PtSi (Pnma), free-standing 1.68 nm thick (100) film, 24 atomic layers, both faces Si-terminated and cut 0.96 Å above the next Pt layer, 300 K, current along [001]; RPBE on rescaled r2SCAN geometries (remark: not checked against measurements); ballistic conductance per width (Fermi level shifted by -0.2 eV) 7.54 G₀/nm; ballistic conductance per width (Fermi level shifted by -0.1 eV) 7.98 G₀/nm; ballistic conductance per width (Fermi level shifted by +0.1 eV) 7.74 G₀/nm; ballistic conductance per width (Fermi level shifted by +0.2 eV) 8.07 G₀/nm
monoclinic HfO₂, (Lu_Hf + Ti_Hf) complex, charge +1, spin 1, about C1 symmetry, nucleus: O with 3 Hf at 2.03 to 2.16 Å, 4.04 Å from the atom with the most spin; r2SCAN on HSE06 geometries (remark: in a test radical the isotropic part was over 25% off the all-electron value); isotropic ¹⁷O hyperfine coupling a -8.73 MHz; axial ¹⁷O hyperfine coupling b (A∥ = a + 2b) -7.13 MHz
NTa (P6̄2m, hexagonal), Ti hopping between interstitial positions; DFT (r2SCAN) (remark: not checked against measurements); migration barrier (along [001]) 1.24 eV; migration barrier (in all three dimensions) 1.30 eV
Ti(OiPr)4 adsorbed on amorphous Al2O3 with 7.2 F per nm², intact molecule, surface coverage 0.45 nm^-2; r2SCAN+rVV10 (remark: one small patch, and a learned potential made the glass; the surface is metastable, as it has a lower form; a bond of the surface opens); net Bader charge on the adsorbate -0.05 e; vacuum level shift on adsorption -2.27 eV
near-interface Si dangling bond backed by three C, SiO₂ on the polar faces of 4H-SiC, model 3, 0.6 Å into the 4H-SiC from interface 1, the Si face, (0001), of 4H-SiC against SiO2, total charge 0, reaction: Si• + HCl → Si-Cl + H; r2SCAN + harmonic transition-state theory (remark: one path at one site in one model; the released atom ends up bonded, not free; only H's modes are counted, with one too many at the saddle; no tunnelling; not checked against measurements); kinetic isotope effect on the forward rate, hydrogen over deuterium (at 125 °C) 1.0; kinetic isotope effect on the forward rate, hydrogen over deuterium (at 400 °C) 1.0; kinetic isotope effect on the reverse rate, hydrogen over deuterium (at 125 °C) 1.6; kinetic isotope effect on the reverse rate, hydrogen over deuterium (at 400 °C) 1.3
amorphous Ga-Zn-O with Ga:Zn = 1:2, O atom (bonded to 1 Ga and 2 Zn; 3.94 Å from the defect) at an O vacancy holding two H (charge 0; as two H on metals; the missing O was bonded to 1 Ga and 3 Zn; nearest metals Ga at 1.8 Å, Zn at 2.1 Å, Zn at 2.2 Å, Zn at 3.1 Å and Zn at 3.2 Å); DFT (r2SCAN) (remark: such values missed their lab check; a learned potential made the glass; includes a lasting rearrangement of the glass); quadrupole coupling C_Q of ¹⁷O 4.14 MHz; field-gradient asymmetry η 0.46
single Cr atom adsorbed at the B step edge (triangular microfacet) of Ag(111); r2SCAN+rVV10 (remark: this method missed its lab check on barriers); hopping barrier on the upper terrace 0.037 eV; hopping barrier along the step's foot 0.251 eV; barrier for descending the step by a hop, from its upper edge 0.417 eV; Ehrlich-Schwoebel barrier by a hop (descent saddle less terrace saddle) 0.399 eV; barrier for descending the step by exchange, from its upper edge 0.157 eV; Ehrlich-Schwoebel barrier by exchange (descent saddle less terrace saddle) 0.139 eV
amorphous As2Se3, reaction As-Se + H2 → As-H + H-Se of one molecule with one As-Se bond, at one 2.46 Å bond picked as typical, with the attacked As bonded to 3 Se, and the leaving Se to 1 Se and 1 As at an angle of 108° to the bond, with the molecule beside it, before it reacts; r2SCAN+rVV10 (remark: a learned potential made the glass); distance from the attacked As to the leaving Se 2.45 Å; distance from the attacked As to the molecule's attacking H 3.79 Å; distance from the molecule's attacking H to the transferred H 0.75 Å; distance from the leaving Se to the transferred H 3.20 Å
α-cristobalite SiO₂(101) with a single-silanol density of 4.9 nm⁻², band of the C-O stretch of CO bonded to Ru (the higher in wavenumber of 2 such; one mode per cell) at the reacting site after the step O-H* + RuCpEt(CO)2 → O-Ru(C5H5)(CO)2* + C2H6, A_cell = 1.6 nm²; rev-vdW-DF2 (remark: such values missed their lab check in r2SCAN+rVV10; the product may have lower forms); harmonic wavenumber 2038 cm-1
polar orthorhombic (Pca21) ZrO₂ with Ta on 6.25% of the cation sites and N on 3.12% of the anion sites, zero external stress, single Zr₃₀Ta₂O₆₂N₂ SQS cell, concerted ferroelectric switching via tetragonal geometry; DFT-PBEsol (remark: the same calculation in r2SCAN+rVV10 missed its lab check; real films switch at far lower fields); intrinsic coercive field from the path's steepest slope (forward) 10.1 MV/cm; intrinsic coercive field from the path's steepest slope (backward) 11.1 MV/cm
Ru (P6₃/mmc, hexagonal), atomic Br_ads on the (0001) face, one Br atom for each 8.1 Å of step, square-microfaceted close-packed A step, on a non-reconstructed (011̄9) vicinal face whose terraces average 10.5 Å across and are bounded alternately by A and B steps; DFT-PBEsol (remark: the same calculation in r2SCAN+rVV10 missed its lab check); binding energy to the step (from its best terrace site to its best step site, positive if it gathers at steps) 0.16 eV; change in the step energy per length (on moving the Br from the terrace to the step) -19 meV/Å; log10 of the ratio of its best step site's occupancy to its best terrace site's (dilute Boltzmann estimate at 25 °C) 2.7; log10 of the ratio of its best step site's occupancy to its best terrace site's (dilute Boltzmann estimate at 200 °C) 1.7; log10 of the ratio of its best step site's occupancy to its best terrace site's (dilute Boltzmann estimate at 400 °C) 1.2
S substituting for Cu at the Σ5 (310)[001] symmetric tilt grain boundary in θ-CuAl2, solute concentration per unit boundary area: 1.1 nm⁻²; r2SCAN + Landauer transport (remark: this method missed its lab check on pure metals' clean boundaries; may include another fault beside the boundary; may not be converged); specific resistance added to the clean boundary's 0.177 fΩ m²; specific resistance 0.679 fΩ m²; mean electron reflection probability 38.6 %; Landauer conductance per area 0.5684 ×10¹⁵ S/m²
protonolysis reaction Ta(CH₃)Cl₂I₂(g) + HI(g) → TaCl₂I₃(g) + CH₄(g); CCSD(T)//ωB97X-D3(BJ) (remark: the same calculation in ωB97M-V missed its lab check on transition metals' reaction enthalpies); reaction enthalpy at 298 K -126.5 kJ/mol
reaction Ru(acac)2(CO)2* → Ru(acac)(CO)2* + acac* on Al-terminated RuAl(100) precovered with 1.9 CH3CH(CH2)CH3 per nm², 1.61 nm² cell, acac: acetylacetonate; optB88-vdW//rev-vdW-DF2 (remark: the same calculation in rev-vdW-DF2 missed its lab check on clean surfaces' barriers; any barrier to entering the layer is left out); energy of the transition state relative to the gas-phase reactant -4.75 eV
B₂Ti (P6/mmm, hexagonal), AlB₂-type phase, under pure shear stress on (0001) along [21̄1̄0]; DFT (r2SCAN); volume change (at 1.4% shear strain) 0.0 %; volume change (at 3.5% shear strain) 0.1 %; volume change (at 7% shear strain) 0.6 %; volume change (at 10.5% shear strain) 1.4 %; volume change (at 14% shear strain) 2.4 %; volume change (at 17.5% shear strain) 3.6 %
In-Ga-Zn oxide (amorphous, 1:3:6 metal atomic ratio), O atom (bonded to 1 Ga and 3 Zn; 3.57 Å from the defect) at an O vacancy with one H 3.6 Å away (charge -1; as H on metal; the missing O was bonded to 4 Zn; the metals nearest to the vacant site are Zn at 1.6 Å, In at 1.6 Å, Zn at 1.9 Å, Zn at 3.3 Å and Zn at 3.5 Å); LAK on r2SCAN geometries (remark: such values missed their lab check; a learned potential made the glass; metals trap two of the electrons, and in HSE06 such forms are almost never as stable as charge +1); quadrupole coupling C_Q of ¹⁷O 1.68 MHz
wurtzite GaN with Zn on 37.5% of the cation sites and Mo on 12.5% of the cation sites, stress-free, one quasi-random Ga24Zn18Mo6N48 cell, uniform polarization reversal through the layered hexagonal structure; r2SCAN+rVV10 (remark: not checked against measurements; a structure wasn't relaxed in its final electronic state; a structure has almost no gap, so the k-mesh may be too coarse; the saddle didn't fully converge; an electronic state is unsure); switching barrier 216.4 meV per formula unit
a-La₂Hf₂O₇, reaction La-O + HF → La-F + H-O of one molecule with one La-O bond, at one representative 2.4 Å La–O bond, attacked La coordinated by 7 O, leaving O by 1 Hf and 2 La at 100° and 106° to that bond; r2SCAN+rVV10 (remark: this method missed its lab check on reaction energies; a learned potential made the glass; other bonds change too; the search is unsure in glasses with a metal; the molecule falls apart with no barrier; the attacked bond doesn't fully break); free energy of reaction (each gas at 1 bar, 25 °C) -0.81 eV; free energy of reaction (each gas at 1 bar, 400 °C) -0.22 eV; free energy of reaction (each gas at 1 bar, 900 °C) 0.56 eV
In-Ga-Zn oxide (amorphous, 1:2:1 metal atomic ratio), Ga atom (neighbours O at 1.82, 1.87 and 1.89 Å; H at 1.58 Å; nearest metal Zn at 2.86 Å; 1.58 Å from the defect) at an O vacancy with one H 2.0 Å away (charge 0; as H on metal; the missing O was bonded to 2 Ga and 1 Zn; the metals nearest to the vacant site are Ga at 1.6 Å, Zn at 2.1 Å, Ga at 2.3 Å, Ga at 3.1 Å and Zn at 3.1 Å); DFT (r2SCAN) (remark: a learned potential made the glass; this form is never the stable one in HSE06); net s spin on the atom (in its PAW sphere) 0.003 electrons; net p spin on the atom (in its PAW sphere) 0.009 electrons; net d spin on the atom (in its PAW sphere) 0.001 electrons
the reaction SiHCl3* → SiCl3* + H* on Si-terminated tetragonal MoSi2(112) precovered with 16.9 F per nm², 1.24 nm² cell; RPBE//rev-vdW-DF2 (remark: the layer has a lower arrangement that the search missed; the surface itself rearranges; the layer rearranges into a higher form than its reference, and a lower one may exist; may include a further rebuilding of the surface; further bonds break past the saddle); energy of the transition state relative to the gas-phase reactant 4.36 eV; energy of the transition state less that on the clean surface, both relative to the gas 3.46 eV
elementary step H₂* → 2H* on Ir(211) with a H precoverage of 9.1 × 10¹⁴ atoms/cm², lateral cell area: 1.09 nm²; harmonic transition-state theory on rev-vdW-DF2 (remark: this method missed its lab check on clean surfaces' barriers; a stray imaginary mode, so a lower structure may lie near; the saddle is mainly another motion than the bond's breaking); log10 of the forward rate constant in s⁻¹ (200 °C) 9.7; log10 of the forward rate constant in s⁻¹ (300 °C) 9.9; log10 of the forward rate constant in s⁻¹ (400 °C) 10.0; log10 of the backward rate constant in s⁻¹ (300 °C, per site at unit coverages) 6.5; log10 of the reaction probability per collision from the gas (300 °C, if the layer doesn't block it) -1.1
amorphous In-Ga-O with In:Ga = 1:5, O atom (of a hydroxyl; neighbours Ga at 1.91 Å (which has 6 O), Ga at 2.13 Å (4 O), Ga at 2.18 Å (5 O); H at 0.978 Å; 0.98 Å from the defect) at interstitial H (charge -1; as a hydroxyl; nearest metals Ga at 2.2 Å, Ga at 2.3 Å, Ga at 2.3 Å, Ga at 2.6 Å and Ga at 2.7 Å); DFT (r2SCAN) (remark: not checked against measurements; a learned potential made the glass; metals trap two of the electrons, and in HSE06 such forms are almost never as stable as charge +1; includes a lasting rearrangement of the glass; without the cell's charged background, about 0.2 eV higher per unit of positive charge; with the core hole its sign may differ); initial-state O 1s binding-energy shift (relative to its element's mean in the defect-free film) -0.08 eV; initial-state O 1s binding-energy shift (relative to the same atom without the defect) 0.34 eV
O on N's site with added H near the interface of Al2O3 on GaN(0001), 4.1 Å into the GaN from its (0001) gallium-face interface with Al₂O₃ (interface 1); DFT (r2SCAN) (remark: one site in one model; the passivant doesn't stay bonded at the defect; its depth differs with its charge; this method missed its lab check); N-H bond length (charge state +2) 1.011 Å; harmonic N-H stretch wavenumber (charge state +2) 3545 cm-1; anharmonic N-H stretch wavenumber (charge state +2) 3399 cm-1; harmonic N-D stretch wavenumber (charge state +2) 2590 cm-1; anharmonic N-D stretch wavenumber (charge state +2) 2511 cm-1
m-phase HfO₂(001) contacted on both sides by Ti₃AlC(001), O atom (bonded to 3 Hf at 2.00 to 2.14 Å; 2.7 Å from the defect's centre; 4.3 Å into the monoclinic HfO2(001) from the electrode's outer plane) at Mg on Hf's site (2.9 Å into the monoclinic HfO2(001) from the electrode's outer plane) in a stack; LAK ΔSCF on r2SCAN geometries (remark: atoms' shifts narrowly missed their lab check; one small model of the interface; the stack's own moments are left out; the shift's zero is unsure by a few tenths of an eV); core-level O 1s binding-energy shift (relative to the mean line 3 to 5.5 Å from the metal in the monoclinic HfO2(001) without the defect) -0.43 eV
zinc-blende InP (F4̄3m, cubic), point defect Os_In, most stable geometry for each charge state; hybrid DFT (HSE06); transition level above the valence band top at a hydrostatic volume change of -1.5% (+1/0) 1.033 eV; transition level above the valence band top at a hydrostatic volume change of +1.5% (+1/0) 1.055 eV; transition level above the valence band top at -2% biaxial strain in the (001) plane in the most favourable orientation (+1/0) 0.875 eV; transition level above the valence band top at +2% biaxial strain in the (001) plane in the most favourable orientation (+1/0) 0.869 eV; transition level above the valence band top at -1% strain under uniaxial stress along [110] in the most favourable orientation (+1/0) 0.979 eV; transition level above the valence band top at +1% strain under uniaxial stress along [110] in the most favourable orientation (+1/0) 0.973 eV
intermediate of the gas-phase ligand exchange Pt(CH3)2(cod) + AlH(CH3)2 → PtH(CH3)(cod) + Al(CH3)3, singlet, with both the old and the new bonds; cod: 1,5-cyclooctadiene; PBE0-D3(BJ)//ωB97X-D3(BJ) (remark: not checked against measurements); enthalpy at 298 K relative to the separated reactants -83.0 kJ/mol
gaseous PEt, name: ethylphosphorus; binary-encounter-Bethe (BEB) theory on Hartree-Fock orbitals with an ωB97M-V threshold (remark: this method missed its lab check); peak total electron-impact ionization cross section 9.45 Å²
CH3CNH adsorbed on Pt(111); rev-vdW-DF2 (remark: this method missed its lab check); formation energy (against CH4(g), NH3(g) and H2(g)) 1.29 eV
zinc-blende AsGa, point defect Pt_Ga, charge +1, spin 1, about Cs symmetry, nucleus: Pt with 4 As at 2.42 to 2.44 Å, part of the defect and with the most spin; hybrid DFT (HSE06) (remark: transition-metal guests' couplings missed their lab check; the ground state is unsure; sensitive to the k-mesh; much of the isotropic part may be the PAW potential's error; the orbital term is left out, and may be large); isotropic ¹⁹⁵Pt hyperfine coupling a -484 MHz
Rh(100) + 13.9 N/nm² (adsorbed on the bare surface), A = 1.15 nm² per surface cell; r2SCAN+rVV10 (remark: a rebuilt layer, which a real surface needn't reach; from a provisional projection; its electronic state is in doubt; r2SCAN+rVV10's magnetism here may be an artefact); mean ICOHP of the intact back bonds to Rh before the modification (surface Rh bonded to 1 N of the added atoms) -1.19 eV; mean ICOHP of the intact back bonds to Rh after the modification (surface Rh bonded to 1 N of the added atoms) -1.00 eV
alpha-Ge, (C_Ge + N_Ge) complex, at the measured lattice, charge -2, spin 1/2, about C1 symmetry, nucleus: Ge with 4 Ge at 2.45 to 2.54 Å, 5.61 Å from the atom with the most spin; r2SCAN on HSE06 geometries (remark: probably depends on the cell's size; rough, as it's sensitive to the k-mesh; the isotropic part lacks core polarization); isotropic ⁷³Ge hyperfine coupling a -25.7 MHz; axial ⁷³Ge hyperfine coupling b (A∥ = a + 2b) -3.46 MHz
interstitial H in amorphous In-Zn oxide (In:Zn = 1:2), 156-atom sample no. 6, Fermi level at the conduction band minimum, against ½H2; HISS (remark: a learned potential made the glass; not checked against measurements; includes a lasting rearrangement of the glass); formation energy at the most stable site (charge -1, as a hydroxyl beside two trapped electrons) 0.37 eV